[HSE] NbRuCo2 (#123), sheared by +1.5% between the [001] and [110] axes: density of states within about 0.2 eV of the Fermi energy = 0.545 states/eV per atom, ⟨v_F⟩ = 5.087 10⁵ m/s, elastic strain energy = 1.592 meV atom⁻¹, shear stress = 2.767 GPa
[PBEsol+DMFT] NbIrNiZn (#119): long-time d-shell moment in the paramagnet (maximum over sites) = 0.102 Bohr magnetons, maximum equal-time d-shell moment = 1.719 Bohr magnetons, m*/m_band = 1.225